Simulation summary

r2SCAN+rVV10 gives 0.8 O per nm² adsorbed on Ge(100)-(2×1) with both atoms of every dimer singly capped by Cl (surface unit cell of 1.28 nm²) (remark: a rebuilt layer, which a real surface needn't reach) a total number of ruptured back bonds in the cell of 1.

r2SCAN+rVV10 predicts that a hydroxylated tetragonal SrTiO3(001) surface with SrO termination in reconstructed form, carrying OH that bridge two Sr and lattice OH, after 6.6 OH per nm² were exchanged for F (surface unit cell of 1.21 nm²) has a total number of ruptured back bonds in the cell of 0.

r2SCAN+rVV10 gives the (10-10) surface of β-Si3N4 bearing 4.5 NH2 and 4.5 NH per nm², after 1.5 NH2 per nm² were replaced by Cl (surface unit cell of 1.32 nm²) a total number of ruptured back bonds in the cell of 0.

r2SCAN+rVV10 predicts that Ir(100) + 6.8 S/nm² (adsorbed on the bare surface) (surface unit cell of 1.18 nm²) has a total number of ruptured back bonds in the cell of 0.